{"compound": "clean Pt(111) surface", "system": "HfCl4 adsorbed on a full inhibitor layer of butylphosphonic acid (bound by BuPO3H2 → PC4H10O3* + ½ H2; 4.8 per nm²), cell footprint 1.67 nm²", "method": "optB88-vdW//r2SCAN+rVV10", "remark": "not checked against measurements; includes a rearrangement of the surface", "molecular E_ads, negative for exothermic adsorption [eV]": -0.95}
{"compound": "clean Cu(111) surface", "system": "bis(ethylcyclopentadienyl)ruthenium adsorbed on a full inhibitor layer of (dimethylamino)dimethyl(octyl)silane (bound by SiMe2(nOct)(NMe2) → SiC12H28N* + ½ H2; 1.3 per nm²), cell footprint 1.48 nm²", "method": "r2SCAN+rVV10", "nearest molecule-to-inhibitor H-H distance [Å]": 2.15, "z(Ru, precursor) − z(top heavy atom, undisturbed layer) [Å]": 1.9, "net molecular charge in the adsorbed state (Bader partitioning) [e]": 0.00}
{"compound": "α-cristobalite SiO₂(101) slab terminated with OCH₃ at 4.9 groups/nm²", "system": "MoOCl4 adsorbed, cell footprint 1.63 nm²", "method": "r2SCAN+rVV10", "change in the surface-normal dipole moment per cell on adsorption, positive if its positive end is on the vacuum side [e Å]": -0.51, "zero-point correction to the adsorption energy, ΔE_ZPE [eV]": 0.02, "harmonic adsorption entropy at 250 °C and 1 bar [J/(mol K)]": -180}
{"compound": "bare TiN(100) slab", "system": "reaction [C4H9S]* + AlHMe2 → Me* + [C4H9S]AlHMe (AlHMe2 = hydridodimethylaluminium) at a full inhibitor layer of butanethiol (bound by BuSH → C4H9S* + ½ H2; 5.6 per nm²), less one molecule per cell,, at a gas pressure of 10 Pa, in a 1.78 nm² simulation cell", "method": "transition-state theory on rev-vdW-DF2//r2SCAN+rVV10", "remark": "not checked against measurements; from a constrained structure, not a true saddle; other bonds change too; the products lie above the transition state; the reference layer relaxed to a lower form; the top may be a constrained point on the way into the layer; with estimated vibrations", "log10(r_net / s⁻¹) per site at 150 °C, competing reactions neglected": -7.0, "log10(r_net / s⁻¹) per site at 250 °C, competing reactions neglected": -6.1, "log10(r_net / s⁻¹) per site at 350 °C, competing reactions neglected": -5.5}
{"compound": "hydroxylated hexagonal La₂O₃(0001) slab with a surface OH concentration of 10.0 nm⁻²", "system": "reaction [C6H6N]* + MoCl5 → Cl* + [C6H6N]MoCl4 at a full inhibitor layer of aniline (bound by aniline + OH* → C6H6N* + H2O; 3.3 per nm²), less one molecule per cell,, cell footprint 1.20 nm²", "method": "rev-vdW-DF2//r2SCAN+rVV10", "remark": "not checked against measurements; the slab has a lower form; the surface has many forms, and lower ones may exist", "TS energy relative to separated reactants [eV]": -0.91, "overall reaction energy, separated reactants to separated products [eV]": -1.35}
{"compound": "amorphous Al₂O₃ with 7.2 OH per 100 Å² of surface", "system": "reaction O-[C3H9Si]* + WOCl4 → O-WOCl3* + [C3H9Si]Cl at a full inhibitor layer of (dimethylamino)trimethylsilane (bound by SiMe3(NMe2) + H* → SiC3H9* + C2H7N; 2.7 per nm²), less one molecule per cell,, at a gas pressure of 10 Pa, in a 1.11 nm² simulation cell", "method": "transition-state theory on optB88-vdW//r2SCAN+rVV10", "remark": "not checked against measurements; one patch of a glass that a learned potential made; the slab has a lower form; with estimated vibrations", "log10[k(400 °C)/s⁻¹] for the adsorbed precursor state reacting": 2.9}
{"compound": "amorphous HfO₂ with 6.7 OH per 100 Å² of surface", "system": "reaction O-H* + Si3H8 → O-SiH2(SiH3)* + SiH4, cell footprint 1.19 nm²", "method": "HSE06-D3(BJ)//r2SCAN+rVV10", "remark": "r2SCAN+rVV10 missed its lab check on barriers; one patch of a glass that a learned potential made", "activation barrier relative to the adsorbed state [eV]": 1.07, "TS energy relative to separated reactants [eV]": 0.04}
{"compound": "H-passivated Ge(100)-2×1 with each dimer atom bonded to one H", "system": "reaction MoF6 → MoF5* + F*, cell footprint 1.28 nm²", "method": "r2SCAN+rVV10", "remark": "this method missed its lab check on barriers; a structure isn't fully relaxed; an electron probably moves on adsorption; its electronic state is in doubt", "activation barrier relative to the adsorbed state [eV]": 1.67}